perovskite SrTiO3 with 4 Sr replaced by Pb in a supercell of 8 formula units, single SQS, zero stress, space group P42mc, pseudocubic axes a ≤ b ≤ c by LDA (remark: not checked against measurements; the cell is polar, so this may be a frozen ferroelectric's response; omits the quantum motion that keeps real SrTiO3 non-polar; includes local shifts around the defects) -> ionic polarization calculated from formal charges 30.8 μC/cm2